{"formula": "InAl2P3", "sg": "P3m1", "case": "-1% uniaxial strain along [1-100]", "xc": "MACE-MPA-0 (machine-learned potential)", "volume [Å3/atom]": 22.5}
{"formula": "MoSeS (molybdenum sulfide selenide)", "sg": "P-3m1", "case": "-1.6% biaxial strain in the (0001) plane", "xc": "r²SCAN+D3(BJ)", "volume [Å3/atom]": 18.6}
{"formula": "CuInSnO4", "sg": "Pmc2_1", "case": "at 10 GPa", "xc": "DFT-r2SCAN", "average DOS within approximately ±0.4 eV of the Fermi level [states/eV per atom]": 0.166}
{"formula": "PbCaSn2O6", "sg": "P4/mmm", "xc": "DFT-r2SCAN", "mass density [g/cm3]": 7.282, "mean NN distance [Å]": 2.182, "a [Å]": 4.045, "lattice parameter c [Å]": 8.094, "⟨dNN⟩ (Sn site, 6-fold coordination) [Å]": 2.023}